DFT results

LDA predicts that layered hexagonal (held flat) AlN with P on 4.17% of the anion sites (Al48P2N46 supercell, cell shape and volume relaxed to zero stress) (remark: not checked against measurements) has an energy relative to the wurtzite phase of 255.2 meV per formula unit.
r2SCAN gives Zn+Hf co-substituted rocksalt Al0.67Sc0.33N (cation-site fractions: 2.08% Zn, 2.08% Hf) (zero external stress, random alloy modelled by one Al30Sc16HfZnN48 SQS) (remark: the same calculation in r2SCAN+rVV10 missed its lab check) an energy relative to the wurtzite phase of 151.7 meV per formula unit.
r2SCAN predicts that vacancy-compensated Sn-doped rocksalt ZnO (Sn on 4.17% and vacancies on 4.17% of all cation sites) (zero external stress, random alloy modelled by one Zn44Sn2O48 SQS) (remark: the same calculation in r2SCAN+rVV10 missed its lab check) has an energy relative to the wurtzite phase of 121.5 meV per formula unit.
r2SCAN+rVV10 predicts that Sr+Si co-substituted rocksalt GaN (cation-site fractions: 4.17% Sr, 4.17% Si) (zero external stress, random alloy modelled by one Ga44Sr2Si2N48 SQS) (remark: this method missed its lab check) has an energy relative to the wurtzite phase of 847.8 meV per formula unit.
LDA gives cubic zinc-blende ZnO with 4.17% of the cations substituted by Li and 4.17% by Al (zero external stress, random alloy modelled by one Zn44Li2Al2O48 SQS) (remark: not checked against measurements) an energy relative to the wurtzite phase of 20.1 meV per formula unit.
LDA predicts that rocksalt-structured AlN with substitutional Y at a cation fraction of 16.7% (zero external stress, random alloy modelled by one Al40Y8N48 SQS) (remark: the same calculation in r2SCAN+rVV10 missed its lab check) has an energy relative to the wurtzite phase of 309.1 meV per formula unit.